Calculated properties

compound	system	method	remark	result
0.5 ML O(3-fold hollow)/Mo(110)-(2×1)	C atom (in CO; bonded to O, and to 3 Mo of the surface) of reacted tricarbonyl(2,3-dimethylbutadiene)ruthenium (split into C8H10O2Ru (on Mo and O) and CO (on Mo)), θ = 0.89 nm⁻²	PBEsol ΔSCF on r2SCAN+rVV10 geometries	not checked against measurements; other products may be lower	chemical shift ΔEb of the C 1s photoelectron line, aligned to vacuum by adding the pre-adsorption work function and referred to C attached to O and Ru in gas-phase Ru(dmbd)(CO)₃ -2.41 eV
a stack of MoSe2, WSe2 and MoSe2 (bottom to top) in AbA CaC AbA stacking	sites lettered from the bottom, anions in capitals, strained to a common lattice	r2SCAN+rVV10	not checked against measurements	lattice parameter a 3.303 Å; ε_biax(MoSe₂ layer) 0.01 %; ε_biax(WSe₂ layer) -0.02 %; binding energy per pair of adjacent layers 21.58 meV/Å^2; change in electrostatic potential from the bottom vacuum to the top vacuum 0.0 mV; P_2D (out of plane, positive upward) 0.000 pC/m
cyclo-C(CH₂CH₃)CH₂CH₂CH₂CH adsorbed on the Al/Ir-terminated IrAl(110) surface	-	detailed balance with unit sticking on r2SCAN+rVV10//rev-vdW-DF2	the same calculation in rev-vdW-DF2 missed its lab check on binding energies	log10 of the desorption rate constant in s⁻¹ at 200 °C 3.0; log10 of the desorption rate constant in s⁻¹ at 300 °C 5.6; log10 of the desorption rate constant in s⁻¹ at 400 °C 7.5
a free-standing (100) film of 6 cation layers cut from antipolar orthorhombic (Pbca) Hf0.5Zr0.5O2	indexed on a 10.0 × 5.2 × 5.1 Å cell, Hf and Zr in alternate planes, with 1 × (O replaced by NH) on each face per 27 Å² cell	one-shot HSE06 on r2SCAN+rVV10 orbitals and geometries	not checked against measurements; sensitive to the arrangement of H; the k-mesh can miss a band edge	ionisation energy I (mean of top and bottom faces) 6.30 eV; average electron affinity (EA) of the top and bottom surfaces 2.17 eV; calculated energy band gap (counting any surface states) 4.1 eV
gas-phase reaction AlH(N(CH3)2)2 → AlH(N(CH3)2) + N(CH3)2	-	a collision-limit estimate on ωB97M-V//PBE0-D3(BJ) with Lindemann falloff	not checked against measurements	log k upper limit (base 10, k in s⁻¹) at 300 °C and 100 Pa N₂ -15.8
atomic O adsorbed on Si0.5Ge0.5(100), with OH on each dimer's Si and H on its Ge, on alternate sides of the row	θ = 0.82 nm⁻²	RPBE-D3//r2SCAN+rVV10	not checked against measurements; one random arrangement of the alloy; a bond of the surface opens	adsorption energy (negative if bound) -6.26 eV; adsorption energy referenced to half a gas-phase O₂ molecule -3.36 eV
gas-phase dissociative electron attachment e⁻ + AlCl(OtBu) → AlCl⁻ + OtBu	-	r2SCAN-D4//ωB97X-D3(BJ)	not checked against measurements	thermochemical threshold at 0 K 2.72 eV
CH₃F* → CH₃* + F* on Ir(111)	-	optB88-vdW//rev-vdW-DF2	not checked against measurements	reaction energy at infinite separation of the adsorbed species -0.39 eV
gas-phase reaction Rh(acac)(cod) → Rh(cod) + acac	acac: acetylacetonate, cod: 1,5-cyclooctadiene	rev-vdW-DF2//PBE0-D3(BJ)	not checked against measurements	reaction enthalpy at 298 K 423.3 kJ/mol
tetragonal perovskite PbTiO₃	chromium-on-titanium substitution (Cr_{Ti})	DFT-HSE06	this method missed its lab check on levels	ZPL position for electron capture by a center of charge 0 2.12 eV; reorganisation energy λ for electron capture by a centre of charge 0 1.25 eV; mean phonon energy of the q → q − 1 electron-capture transition with q = 0 84 meV; classical barrier for electron capture by multiphonon emission at a center of charge 0 0.15 eV; vertical emission energy for radiative electron capture by the 0 state 0.87 eV; emission FWHM at room temperature for electron capture in charge state 0 0.79 eV
CF3CCHC(CF2)O adsorbed on Al-terminated θ-CuAl2(001)	-	rev-vdW-DF2	-	shortest O-Al distance (adsorbate O, surface Al) 2.06 Å; shortest C-Al distance (adsorbate C, surface Al) 2.04 Å; shortest F-Al distance (adsorbate F, surface Al) 2.14 Å; O-C bond length of the adsorbed species 1.33 Å; length of the longest C-C bond within the adsorbed species 1.53 Å; maximum C–F bond distance in the adsorbate 1.49 Å
the aqueous cleavage of the Si-Si bond of SiH2(OH)-SiH2CH3 (a cluster model of carbon-doped silicon) by HF2⁻	3 further explicit waters, etchant at 1 mol/L, associative path	r2SCAN-D4/SMD//B3LYP-D4	this method missed its lab check; the change with temperature is unreliable	log10(k_Eyring/s⁻¹) per bond at 80 °C with 1 mol/L etchant -1.2